Computed values

With MS2, we obtain for Li5PO (space group P4/mmm) a volume per atom of 11 Å3/atom.

With PBEsol, we obtain for Sc4SiPS2 (space group Fmmm) a calculated electronic band gap of 0.0 eV.

With HSE06, we obtain for Na3LiO4 (space group Amm2) a calculated electronic band gap of 4.2 eV.

With r2SCAN+D3(BJ), we obtain for CBrN (space group P4/nmm) an effective mass of electrons of 0.73 m_0.

Calculations on Na2MnSnS4 (space group I-4) with vdW-DF-cx (remark: doubtful: it includes the strain energy of another functional's geometry) yield a ΔE_f of -0.9 eV atom⁻¹.

With HSE06, we obtain for In2Al4P5Sb (space group P3m1) (+1% biaxial strain in the (10-10) plane) a volume per atom of 24 Å3/atom.

Calculations on TiIr2 (space group Cmcm) with PBEsol yield a mean density of states in a window of roughly ±0.2 eV centred on E_F of 1.024 states/eV per atom.

Calculations on Ag3Cu5 (space group P2/m) with r2SCAN yield a lattice parameter a of 5.431 Å, a unit-cell parameter b of 2.732 Å, a unit-cell edge length c of 7.445 Å, a ρ of 9.642 g/cm3, a mean distance to the closest neighbouring atom of 2.621 Å and a conventional unit cell angle β of 90.97 deg.

With WC, we obtain for HfTa5C3Ge3 (space group P3m1) (remark: doubtful: it includes the strain energy of another functional's geometry) a ΔE_f of 0.1 eV atom⁻¹.

With PBEsol, we obtain for Co5In2Ni (space group R3m) a ρ of 9.241 g/cm3, a mean distance to the closest neighbouring atom of 2.487 Å, a lattice parameter a of 2.735 Å, a unit-cell edge length c of 48.51 Å and an average distance from the In site to its 12 nearest neighbors of 2.726 Å.

Calculations on Cd2HfTiO6 (space group R3) (+1.5% uniaxial strain along [0001]) with N12 (remark: doubtful) yield a m_h* (harmonic average over directions) of 1.802 m_0.

Calculations on Pd2PtAuZn (space group Cmcm) with PBEsol yield a mean density of states in a window of roughly ±0.2 eV centred on E_F of 0.654 states/eV per atom, a G_VRH of 55.03 GPa, a polycrystalline Young's modulus (Hill) of 151.2 GPa, a ν_H of 0.373, a longitudinal sound speed in the polycrystalline material of 4.246 km s⁻¹ and a polycrystalline shear wave velocity of 1.909 km s⁻¹.